beta-brass (CuZn) (Pm-3m, no. 221), under 10 GPa / revPBE+D3(BJ) / density of states within about 0.2 eV of the Fermi level 0.241 states/eV per atom / mean Fermi velocity 13.62 10⁵ m/s / Drude plasma energy (mean over directions) 9.836 eV / resistivity times mean free path, ρλ (mean over directions) 6.976 10⁻¹⁶ Ω m²